Calculated properties

compound & case & functional & remark & result \\
\hline
InF₃ surface with (01-12) orientation & ligand transfer F* + HBr → Br* + HF, which hands Br to a top In atom (originally bonded to 6 F), 1.17 nm² cell & transition-state theory on rev-vdW-DF2//r2SCAN+rVV10 & r2SCAN+rVV10 missed its lab check on barriers & log10 of the rate of passing over the activation barrier in s⁻¹ per available site, gas reactant at 1 Torr, 250 °C 4.7; log10 of the rate of passing over the activation barrier in s⁻¹ per available site, gas reactant at 1 Torr, 350 °C 4.4; log10 of the rate constant (s⁻¹) from the adsorbed state at 150 °C 11.5; log10 of the rate constant (s⁻¹) from the adsorbed state at 250 °C 11.7; log10 of the rate constant (s⁻¹) from the adsorbed state at 350 °C 11.8 \\
α-cristobalite SiO₂(101) with a single-silanol surface concentration of 4.9 × 10¹⁴ cm⁻² & reaction O-Sn(NMe2)(OH)2* + H2O → O-Sn(OH)3* + HNMe2 (co-reactant's ligand exchange; following O-H* + Sn(NMe2)4 → O-Sn(NMe2)3* + HNMe2 and then O-Sn(NMe2)3* + H2O → O-Sn(NMe2)2(OH)* + HNMe2 and then O-Sn(NMe2)2(OH)* + H2O → O-Sn(NMe2)(OH)2* + HNMe2; the grafted Sn is bonded to one O of the surface), 1.63 nm² cell & transition-state theory on HSE06-D3(BJ)//r2SCAN+rVV10 & r2SCAN+rVV10 missed its lab check on barriers; the products lie above the transition state & log10 of the pseudo-first-order rate constant (s⁻¹) for reaction of a free site with the gas at 1 Torr and 400 °C 4.7; log10 of the rate constant (s⁻¹) for reaction from the adsorbed state at 100 °C 10.5; log10 of the rate constant (s⁻¹) for reaction from the adsorbed state at 200 °C 11.0; log10 of the rate constant (s⁻¹) for reaction from the adsorbed state at 300 °C 11.3; log10 of the rate constant (s⁻¹) for reaction from the adsorbed state at 400 °C 11.6 \\
otherwise clean AlN(11-20) & reaction NH3(g) + C2H5* → NH2* + C2H6(g) (exchange with a surface group; the molecule's H atom bonds to the surface group's C atom, and the rest of the molecule stays on the surface) at a surface Al atom, a neighbouring N bears H, 1.07 nm² cell & transition-state theory on rev-vdW-DF2//r2SCAN+rVV10 & not checked against measurements & log10 of the pseudo-first-order rate constant (s⁻¹) for reaction of a free site with the gas at 1 Torr and 1100 °C 4.0; log10 of the pseudo-first-order rate constant (s⁻¹) for reaction of a free site with the gas at 1 Torr and 1350 °C 3.9; log10 of the pseudo-first-order rate constant (s⁻¹) for reaction of a free site with the gas at 1 Torr and 1600 °C 3.8; log10 of the rate constant (s⁻¹) for reaction from the adsorbed state at 1100 °C 8.9; log10 of the rate constant (s⁻¹) for reaction from the adsorbed state at 1350 °C 9.6; log10 of the rate constant (s⁻¹) for reaction from the adsorbed state at 1600 °C 10.1 \\
α-AlF₃(01-12) (CN = 5 site) & ligand transfer F* + SiCl4 → Cl* + SiFCl3, which hands Cl to a top Al atom (originally bonded to 5 F; already with 1 Cl in place of as many F), 1.92 nm² cell & transition-state theory on ωB97M-V//r2SCAN+rVV10 & r2SCAN+rVV10 missed its lab check on barriers; other bonds change too; the barrier may be largely the molecule's release from another site & log10 of the rate of passing over the activation barrier in s⁻¹ per available site, gas reactant at 1 Torr, 150 °C 2.0; log10 of the rate of passing over the activation barrier in s⁻¹ per available site, gas reactant at 1 Torr, 250 °C 1.7; log10 of the rate of passing over the activation barrier in s⁻¹ per available site, gas reactant at 1 Torr, 350 °C 1.5; log10 of the rate constant (s⁻¹) from the adsorbed state at 150 °C 6.2; log10 of the rate constant (s⁻¹) from the adsorbed state at 250 °C 7.2; log10 of the rate constant (s⁻¹) from the adsorbed state at 350 °C 8.0 \\
slab of Ge(111) whose top-layer atoms are each capped with one H & etch step (*Ge)3Ge(OCH3) + H2O(g) → (*Ge)2Ge(OCH3)(OH) + *GeH (H2O breaking the Ge-Ge back bond), 1.25 nm² cell & transition-state theory on r2SCAN+rVV10 & this method missed its lab check on barriers & log₁₀[r(1 Torr, 25 °C)/s⁻¹] for reaction from the gas phase (r per free site) -25.2; log₁₀[r(1 Torr, 250 °C)/s⁻¹] for reaction from the gas phase (r per free site) -13.4; log₁₀[r(1 Torr, 600 °C)/s⁻¹] for reaction from the gas phase (r per free site) -6.9; log10 of the rate constant in s⁻¹ for reaction from the adsorbed state at 25 °C -21.1; log10 of the rate constant in s⁻¹ for reaction from the adsorbed state at 250 °C -7.2; log10 of the rate constant in s⁻¹ for reaction from the adsorbed state at 600 °C 0.2 \\
CoCl2(10-14) & ligand transfer Cl* + CF3COOH → CF3COO* + HCl, which hands CF3COO to a top Co atom (originally bonded to 5 Cl), 1.49 nm² cell & transition-state theory on r2SCAN+rVV10 & this method missed its lab check on barriers; a lower path may exist; the products lie above the transition state & log10 of the rate of passing over the activation barrier in s⁻¹ per available site, gas reactant at 1 Torr, 150 °C 0.5; log10 of the rate of passing over the activation barrier in s⁻¹ per available site, gas reactant at 1 Torr, 250 °C 0.3; log10 of the rate of passing over the activation barrier in s⁻¹ per available site, gas reactant at 1 Torr, 350 °C 0.3; log10 of the rate constant (s⁻¹) from the adsorbed state at 150 °C 3.5; log10 of the rate constant (s⁻¹) from the adsorbed state at 250 °C 5.2; log10 of the rate constant (s⁻¹) from the adsorbed state at 350 °C 6.4 \\
4H-SiC(0001), with one H on each top Si atom & etch step (*C)3Si• + PF5(g) → (*C)3SiF + PF4(g) (the dangling bond taking F from PF5), 0.98 nm² cell & transition-state theory on r2SCAN+rVV10 & this method missed its lab check on barriers; on the hexagonally stacked one of this polytype's two terraces; semilocal DFT tends to lower or remove radicals' barriers & log₁₀[r(1 Torr, 25 °C)/s⁻¹] for reaction from the gas phase (r per free site) -6.1; log₁₀[r(1 Torr, 250 °C)/s⁻¹] for reaction from the gas phase (r per free site) -2.4; log₁₀[r(1 Torr, 600 °C)/s⁻¹] for reaction from the gas phase (r per free site) -0.1; log10 of the rate constant in s⁻¹ for reaction from the adsorbed state at 25 °C 1.4; log10 of the rate constant in s⁻¹ for reaction from the adsorbed state at 250 °C 6.3 \\
H:Si(001)-2×1 & reaction Ga(CH3)3(g) + H* → Ga(CH3)2* + CH4(g) (exchange with a surface group; the two bonds swap partners) at a surface Ge atom next to Ge, 2.36 nm² cell & transition-state theory on HSE06-D3(BJ)//r2SCAN+rVV10 with a ωB97M-V cluster correction & not checked against measurements & log10 of the pseudo-first-order rate constant (s⁻¹) for reaction of a free site with the gas at 1 Torr and 400 °C -4.3; log10 of the pseudo-first-order rate constant (s⁻¹) for reaction of a free site with the gas at 1 Torr and 600 °C -3.0; log10 of the pseudo-first-order rate constant (s⁻¹) for reaction of a free site with the gas at 1 Torr and 800 °C -2.1; log10 of the pseudo-first-order rate constant (s⁻¹) for reaction of a free site with the gas at 1 Torr and 1000 °C -1.5; log10 of the rate constant (s⁻¹) for reaction from the adsorbed state at 400 °C 3.3; log10 of the rate constant (s⁻¹) for reaction from the adsorbed state at 600 °C 5.2 \\
Si(100)(2×1) with two H atoms per dimer (one on each Si) & etch step (*Si)2(*SiH)SiI + I2(g) → (*Si)(*SiH)SiI2 + *SiI (I2 breaking the Si-Si back bond), 1.18 nm² cell & transition-state theory on HSE06-D3(BJ)//r2SCAN+rVV10 with a ωB97M-V cluster correction & r2SCAN+rVV10 missed its lab check on barriers; a lower path may exist & log₁₀[r(1 Torr, 25 °C)/s⁻¹] for reaction from the gas phase (r per free site) -20.1; log₁₀[r(1 Torr, 250 °C)/s⁻¹] for reaction from the gas phase (r per free site) -10.8; log₁₀[r(1 Torr, 600 °C)/s⁻¹] for reaction from the gas phase (r per free site) -5.7; log10 of the rate constant in s⁻¹ for reaction from the adsorbed state at 25 °C -16.4; log10 of the rate constant in s⁻¹ for reaction from the adsorbed state at 250 °C -4.1; log10 of the rate constant in s⁻¹ for reaction from the adsorbed state at 600 °C 2.4 \\
adsorbate-free GaAs(110) & reaction PH3(g) → PH2* + H* (dissociative adsorption; PH2 goes to the Ga atom and H to the P atom) at two bonded surface atoms (bare Ga and bare P), 1.35 nm² cell & transition-state theory on HSE06-D3(BJ)//r2SCAN+rVV10 & r2SCAN+rVV10 missed its lab check on barriers & log10 of the gas-surface reaction rate in s⁻¹ per free site at a reactant gas pressure of 1 Torr and 400 °C 0.2; log10 of the gas-surface reaction rate in s⁻¹ per free site at a reactant gas pressure of 1 Torr and 550 °C 0.7; log10 of the gas-surface reaction rate in s⁻¹ per free site at a reactant gas pressure of 1 Torr and 700 °C 1.0; log10 of the rate constant in s⁻¹ from the adsorbed state at 400 °C 3.5; log10 of the rate constant in s⁻¹ from the adsorbed state at 550 °C 5.2; log10 of the rate constant in s⁻¹ from the adsorbed state at 700 °C 6.3 \\
otherwise bare InSb(110) & reaction PH3(g) + Cl* → PH2* + HCl(g) (exchange with a surface group; the molecule's H atom bonds to the surface group's Cl atom, and the rest of the molecule stays on the surface) at a surface In atom, a neighbouring Sb bears H, 1.80 nm² cell & transition-state theory on rev-vdW-DF2//r2SCAN+rVV10 & not checked against measurements; the barrier may be largely the molecule's release from another site; the products lie above the transition state; the saddle may be that of another motion & log10 of the gas-surface reaction rate in s⁻¹ per free site at a reactant gas pressure of 1 Torr and 300 °C -1.2; log10 of the gas-surface reaction rate in s⁻¹ per free site at a reactant gas pressure of 1 Torr and 400 °C -0.5; log10 of the gas-surface reaction rate in s⁻¹ per free site at a reactant gas pressure of 1 Torr and 500 °C 0.1; log10 of the rate constant in s⁻¹ from the adsorbed state at 300 °C 3.6; log10 of the rate constant in s⁻¹ from the adsorbed state at 400 °C 5.0; log10 of the rate constant in s⁻¹ from the adsorbed state at 500 °C 6.1 \\
CuCl surface with (110) orientation & ligand transfer Cl* + BBr3 → Br* + BClBr2, which hands Br to a top Cu atom (originally bonded to 3 Cl), 1.60 nm² cell & transition-state theory on RPBE//r2SCAN+rVV10 & r2SCAN+rVV10 missed its lab check on barriers; the whole slab distorted, so it may not be the real surface & log10 of the rate of passing over the activation barrier in s⁻¹ per available site, gas reactant at 1 Torr, 150 °C -11.4; log10 of the rate of passing over the activation barrier in s⁻¹ per available site, gas reactant at 1 Torr, 250 °C -9.2; log10 of the rate of passing over the activation barrier in s⁻¹ per available site, gas reactant at 1 Torr, 350 °C -7.7 \\
clean (110) surface of tantalum & etch step CF4(g) → CF (on 3 Ta) + 3 F (each on 3 Ta) (CF4 breaking its C-F bond), 1.23 nm² cell & transition-state theory on r2SCAN+rVV10 & not checked against measurements & log10 of the rate of passing over the activation barrier in s⁻¹ per available site, gas reactant at 1 Torr, 25 °C -9.2; log10 of the rate of passing over the activation barrier in s⁻¹ per available site, gas reactant at 1 Torr, 250 °C -3.8; log10 of the rate of passing over the activation barrier in s⁻¹ per available site, gas reactant at 1 Torr, 600 °C -0.6; log10 of the rate constant (s⁻¹) from the adsorbed state at 25 °C -1.6; log10 of the rate constant (s⁻¹) from the adsorbed state at 250 °C 4.6 \\
otherwise clean GaN(11-20) & reaction NH3(g) + C2H5* → NH2* + C2H6(g) (exchange with a surface group; the molecule's H atom bonds to the surface group's C atom, and the rest of the molecule stays on the surface) at a surface Ga atom, a neighbouring N bears H, 1.14 nm² cell & transition-state theory on RPBE//r2SCAN+rVV10 & not checked against measurements; the barrier may be largely the molecule's release from another site & log10 of the gas-surface reaction rate in s⁻¹ per free site at a reactant gas pressure of 1 Torr and 700 °C -1.3; log10 of the gas-surface reaction rate in s⁻¹ per free site at a reactant gas pressure of 1 Torr and 900 °C -0.6; log10 of the gas-surface reaction rate in s⁻¹ per free site at a reactant gas pressure of 1 Torr and 1100 °C -0.1; log10 of the rate constant in s⁻¹ from the adsorbed state at 700 °C 3.9 \\
LaF₃ surface with (0001) orientation & ligand transfer F* + TiCl4 → Cl* + TiFCl3, which hands Cl to a top La atom (originally bonded to 9 F; already with 1 Cl in place of as many F), 1.33 nm² cell & transition-state theory on RPBE//r2SCAN+rVV10 & r2SCAN+rVV10 missed its lab check on barriers; a lower path may exist; other bonds change too & log10 of the rate of passing over the activation barrier in s⁻¹ per available site, gas reactant at 1 Torr, 250 °C -7.9; log10 of the rate of passing over the activation barrier in s⁻¹ per available site, gas reactant at 1 Torr, 350 °C -6.5 \\
H-covered In0.5Ga0.5P(001)-2×2 & reaction SiH4(g) + H* → SiH3* + H2(g) (exchange with a surface group; the molecule's H atom bonds to the surface group's H atom, and the rest of the molecule stays on the surface) at a surface P atom, one H on each dimer, 1.28 nm² cell & transition-state theory on RPBE//r2SCAN+rVV10 & not checked against measurements; one random arrangement of the alloy & log10 of the gas-surface reaction rate in s⁻¹ per free site at a reactant gas pressure of 1 Torr and 400 °C -7.0; log10 of the gas-surface reaction rate in s⁻¹ per free site at a reactant gas pressure of 1 Torr and 550 °C -5.1; log10 of the gas-surface reaction rate in s⁻¹ per free site at a reactant gas pressure of 1 Torr and 700 °C -3.7 \\
fluorinated monoclinic ZrO₂(-111) surface at a F coverage of 18.0 nm⁻² & ligand transfer F* + SiHCl(CH3)2 → H* + SiFCl(CH3)2, which hands H to a top Zr atom (originally bonded to 5 F and 3 O), 1.33 nm² cell & transition-state theory on RPBE//r2SCAN+rVV10 & r2SCAN+rVV10 missed its lab check on barriers; the starting site has a lower form; the surface is metastable, as it has a lower form & log10 of the rate of passing over the activation barrier in s⁻¹ per available site, gas reactant at 1 Torr, 150 °C -19.0; log10 of the rate of passing over the activation barrier in s⁻¹ per available site, gas reactant at 1 Torr, 250 °C -15.4; log10 of the rate of passing over the activation barrier in s⁻¹ per available site, gas reactant at 1 Torr, 350 °C -13.0 \\
CaF₂ surface with (111) orientation & ligand transfer F* + SiCl2(CH3)2 → Cl* + SiFCl(CH3)2, which hands Cl to a top Ca atom (originally bonded to 7 F), 1.52 nm² cell & transition-state theory on rev-vdW-DF2//r2SCAN+rVV10 & r2SCAN+rVV10 missed its lab check on barriers; a lower path may exist & log10 of the rate of passing over the activation barrier in s⁻¹ per available site, gas reactant at 1 Torr, 150 °C -3.4; log10 of the rate of passing over the activation barrier in s⁻¹ per available site, gas reactant at 1 Torr, 250 °C -2.8; log10 of the rate of passing over the activation barrier in s⁻¹ per available site, gas reactant at 1 Torr, 350 °C -2.3; log10 of the rate constant (s⁻¹) from the adsorbed state at 150 °C 4.9; log10 of the rate constant (s⁻¹) from the adsorbed state at 250 °C 6.2; log10 of the rate constant (s⁻¹) from the adsorbed state at 350 °C 7.1 \\
non-crystalline Si₂N₂O with functional groups at areal densities of 1.7 nm⁻² (NH₂), 3.4 nm⁻² (OH) and 3.4 nm⁻² (NH) & etch step (*NH)(*O)Si(OH)2 + H2O(g) → (*NH)Si(OH)3 + *OH (H2O breaking the Si-O back bond; once the site has reacted with 1 H2O), at the Si that starts bonded to O at 1.62, O at 1.63, O at 1.66 and N at 1.71 Å, whose 1.66 Å bond breaks, 1.18 nm² cell & transition-state theory on rev-vdW-DF2//r2SCAN+rVV10 & r2SCAN+rVV10 missed its lab check on barriers; its edge-sharing tetrahedra may be unusually reactive; one patch of a glass that a learned potential made; one site of one small amorphous model; the surface is metastable, as it has a lower form; this method's largest rise lies between other states & log₁₀[r(1 Torr, 250 °C)/s⁻¹] for reaction from the gas phase (r per free site) -10.0; log₁₀[r(1 Torr, 600 °C)/s⁻¹] for reaction from the gas phase (r per free site) -5.1; log10 of the rate constant in s⁻¹ for reaction from the adsorbed state at 25 °C -19.8; log10 of the rate constant in s⁻¹ for reaction from the adsorbed state at 250 °C -6.0; log10 of the rate constant in s⁻¹ for reaction from the adsorbed state at 600 °C 1.3 \\
otherwise H-passivated C(111) diamond surface & reaction PH3(g) → PH2* + H* (dissociative adsorption) at two neighbouring top atoms (bare C and bare C), 0.88 nm² cell & transition-state theory on HSE06-D3(BJ)//r2SCAN+rVV10 & r2SCAN+rVV10 missed its lab check on barriers; a spin crossing wasn't calculated; a structure isn't fully relaxed; its electronic state is in doubt & log10 of the gas-surface reaction rate in s⁻¹ per free site at a reactant gas pressure of 1 Torr and 700 °C 4.4; log10 of the gas-surface reaction rate in s⁻¹ per free site at a reactant gas pressure of 1 Torr and 900 °C 4.3; log10 of the gas-surface reaction rate in s⁻¹ per free site at a reactant gas pressure of 1 Torr and 1100 °C 4.3 \\
amorphous HfO2 with 6.7 F per nm² & ligand transfer F* + B(CH3)3 → CH3* + BF(CH3)2, which hands CH3 to a top Hf atom (originally bonded to 5 F and 1 O), 1.19 nm² cell & transition-state theory on rev-vdW-DF2//r2SCAN+rVV10 & r2SCAN+rVV10 missed its lab check on barriers; a lower path may exist; one patch of a glass that a learned potential made; the products lie above the transition state; the surface is metastable, as it has a lower form & log10 of the rate of passing over the activation barrier in s⁻¹ per available site, gas reactant at 1 Torr, 150 °C -6.7; log10 of the rate of passing over the activation barrier in s⁻¹ per available site, gas reactant at 1 Torr, 250 °C -5.4; log10 of the rate of passing over the activation barrier in s⁻¹ per available site, gas reactant at 1 Torr, 350 °C -4.6; log10 of the rate constant (s⁻¹) from the adsorbed state at 150 °C 2.3; log10 of the rate constant (s⁻¹) from the adsorbed state at 250 °C 4.4; log10 of the rate constant (s⁻¹) from the adsorbed state at 350 °C 5.8 \\
clean InAs(001)(2×4)-β2 & reaction HCl(g) → Cl* + H* (dissociative adsorption) at the two atoms of one dimer (bare As and bare As), the dimer is a top one, 2.96 nm² cell & transition-state theory on HSE06-D3(BJ)//r2SCAN+rVV10 & r2SCAN+rVV10 missed its lab check on barriers & log10 of the gas-surface reaction rate in s⁻¹ per free site at a reactant gas pressure of 1 Torr and 400 °C -2.3; log10 of the gas-surface reaction rate in s⁻¹ per free site at a reactant gas pressure of 1 Torr and 550 °C -1.2; log10 of the gas-surface reaction rate in s⁻¹ per free site at a reactant gas pressure of 1 Torr and 700 °C -0.5; log10 of the rate constant in s⁻¹ from the adsorbed state at 400 °C 4.2; log10 of the rate constant in s⁻¹ from the adsorbed state at 550 °C 5.6; log10 of the rate constant in s⁻¹ from the adsorbed state at 700 °C 6.6 \\
(0001) face of beta-Si₃N₄ carrying 6.0 NH₂ and 6.0 NH groups per square nanometer & etch step (*N)SiF3 + PF3(g) → *N(PF2) + SiF4(g) (PF3 breaking the last Si-N back bond; once the site has reacted with 2 HF), 1.50 nm² cell & transition-state theory on HSE06-D3(BJ)//r2SCAN+rVV10 & r2SCAN+rVV10 missed its lab check on barriers & log₁₀[r(1 Torr, 25 °C)/s⁻¹] for reaction from the gas phase (r per free site) -28.5; log₁₀[r(1 Torr, 250 °C)/s⁻¹] for reaction from the gas phase (r per free site) -16.1; log₁₀[r(1 Torr, 600 °C)/s⁻¹] for reaction from the gas phase (r per free site) -9.2; log10 of the rate constant in s⁻¹ for reaction from the adsorbed state at 25 °C -22.6; log10 of the rate constant in s⁻¹ for reaction from the adsorbed state at 250 °C -8.2; log10 of the rate constant in s⁻¹ for reaction from the adsorbed state at 600 °C -0.5 \\
adsorbate-free Ge(001)-(2×1) & reaction SbH3(g) → SbH2* + H* (dissociative adsorption; SbH2 goes to the Ge atom and H to the Sn atom) at neighbouring atoms of two dimers in one row (bare Ge and bare Sn), 2.56 nm² cell & transition-state theory on RPBE//r2SCAN+rVV10 & r2SCAN+rVV10 missed its lab check on barriers; a barrierless path may exist & log10 of the gas-surface reaction rate in s⁻¹ per free site at a reactant gas pressure of 1 Torr and 300 °C -1.2; log10 of the gas-surface reaction rate in s⁻¹ per free site at a reactant gas pressure of 1 Torr and 400 °C -0.7; log10 of the gas-surface reaction rate in s⁻¹ per free site at a reactant gas pressure of 1 Torr and 500 °C -0.3 \\